Calculated properties

| Compound | Case | Theory | Remark | Ge 3d5/2 core ionization energy (relative to the vacuum level of the surface with no adsorbate, calibrated using one experimental peak) [eV] | Ge 3d5/2 relative binding energy (substrate line set to zero) [eV] |
|---|---|---|---|---|---|
| clean Ge(100)-p(2×2) with buckled dimers | surface Ge atom (bonded to 3 Ge, and to Cl of the adsorbate; 0.5 Å below the adsorbate-free surface's top heavy atom) beside the adsorbed product of the step AlCl3 → AlCl2* + Cl*, at a coverage of 0.78/nm² | PBEsol ΔSCF on r2SCAN+rVV10 geometries | its lab check passed, but had no case like this; a 3p hole stands in for the 3d one; the product may have lower forms | 34.29 | 0.47 |